Calculations on the point defect Co_Zn in chalcopyrite ZnGeP2 (1 out of 8) with DFT (PBEsol) (remark: doubtful) yield a substitution energy of 0.70 eV.